1. B$_{2}$Cl$_{3}$I$_{3}$ [No. 6], at p = 4.5 GPa: HSE06+D3 unit-cell parameter a 6.096 Å, lattice parameter b 6.255 Å, unit-cell parameter c 6.164 Å, mass per unit volume 4.086 g/cm3, nearest-neighbor distance averaged over all atoms 1.860 Å, shortest bond length from Cl to its first coordination sphere 1.714 Å
2. Cd$_{2}$GeSiSb$_{4}$ [No. 82]: DFT (PBEsol) softest optical mode frequency at q = 0 (negative if unstable) 32.78 cm⁻¹, average κ$_{L}$ at 300 K 4.753 W/(m·K), phonon thermal conductivity κ$_{ph}$ in the plane normal to c at 300 K 4.981 W/(m·K), lattice thermal conductivity κ$_{L}$ along c at 300 K 4.296 W/(m·K), directionally averaged lattice thermal conductivity at 300 K without isotope scattering 4.807 W/(m·K)